Calculated properties

compound; space group; theory; conduction-band density-of-states effective mass [mₑ]; effective density of states in the conduction band at 300 K [cm⁻³]; energy difference between the first and second conduction bands [eV]; valence-band hole effective mass [mₑ]; density-of-states mass m_d* for holes [mₑ]; valence band effective density of states N_v at 300 K [cm⁻³]
TlCdAsCl6; P312; r²SCAN+rVV10; 3.0; 1.3e+20; 0.19; 1.4; 1.4; 4.2e+19